First-principles data

PET-MAD-S 1.6 (machine-learned potential) run on Ti3CAs in Cmcm finished: arithmetic mean of the Voigt and Reuss shear moduli = 101.3 GPa, VRH Young's modulus = 246.6 GPa, Γ-point frequency of the computational cell's topmost phonon branch = 642.9 cm^-1, Poisson's ratio from the Hill-averaged bulk and shear moduli = 0.217, longitudinal wave velocity of the polycrystalline aggregate = 7.090 km s⁻¹, transverse wave speed cT in a polycrystalline solid = 4.260 km s⁻¹
HISS run on Hf6GaP2(10-10) in P-62m, slab thickness = 12.3 Å finished: theoretical Eg = 0.00 eV
PBEsol run on SrWGaO5 in C2/c, (110) surface, 10.3 Å film finished: work function Φ = 2.74 eV
r²SCAN run on Heusler LiNi2Ge, Pt on the Ni site, 1/16 substitution finished: energy of substitution = -0.43 eV
HSEsol run on Pt7SnSb2 in I4/mmm finished: theoretical Eg = 0.00 eV
rVV10 run on ZrSn3S8 in P3m1 finished: bulk modulus = 37 GPa
MS0 run on Y3MnAl3Ge2 in P-62m (remark: not the ground state) finished: density of electronic states g(E) within roughly 0.2 eV on either side of the Fermi level = 0.446 states/eV per atom, electron spin polarization in an energy window around EF = -23.72 %, largest local spin magnetic moment μ_spin = 2.762 μB
DD-r2SCANH run on CdZn7S6Se2 in P3m1, neutral Zn monovacancy (site 4 of 7), supercell of 48 atoms (remark: doubtful: differences from other cells or methods may come from unequal k-meshes, smearings or other settings) finished: total spin moment ms of the cell = 0.000 μB, largest local spin magnetic moment μ_spin = 0.000 μB